Simulation summary

* BaZrN2 (P4/nmm): r2SCAN cell volume per atom 18.3 A^3/atom
* Zr₂Ga intermetallic (I4/mcm, tetragonal): r2SCAN modulus of rigidity 58 GPa, Young modulus 149 GPa
* Zr3S (Cmcm): r2SCAN modulus of rigidity 59 GPa, Young modulus 152 GPa
* Y2(SeO3)2(SeO4) (C2/c), (31-1) surface: r2SCAN surface energy per unit area 0.37 J m⁻²
* barium thorium nitride BaThN₂ (P6₃/mmc, hexagonal): r2SCAN incompressibility 114 GPa
* potassium cobalt oxide K₆Co₂O₅ (P4₂/mnm, tetragonal): r2SCAN+rVV10 ρ 2.89 g/cm³, E_compound − E_competing phases 14 meV per atom, cohesive energy (E_coh) 3.66 eV per atom
* H₆K₂O₆Ti (R-3, rhombohedral): r2SCAN cell volume per atom 9.8 A^3/atom
* KIO4 (I41/a): diffusion Monte Carlo on cohesion (with LDA's fixed nodes) DMC atomization energy per atom 2.92 eV per atom